First-principles data

crystal & space group & system & method & calculated electronic band gap [eV] \\
\hline
CsScMo$_2$O$_8$ & #164 & -1% [1$\bar{1}$00] uniaxial strain & HSEsol & 5.1 \\